Simulation summary

* (101) surface of α-cristobalite SiO2 with 4.9 Q³ silanols per nm², reaction O-SiH(NMe2)(OH)* + H2O → O-SiH(OH)2* + HNMe2 (co-reactant's ligand exchange; following O-H* + SiH(NMe2)3 → O-SiH(NMe2)2* + HNMe2 and then O-SiH(NMe2)2* + H2O → O-SiH(NMe2)(OH)* + HNMe2; the grafted Si is bonded to one O of the surface), 1.63 nm² supercell: HSE06-D3(BJ)//r²SCAN+rVV10 (remark: r2SCAN+rVV10 missed its lab check on barriers; a higher saddle may lie on the way) transition-state energy above the adsorbed reactants 0.91 eV, transition-state energy relative to the separated reactants 0.04 eV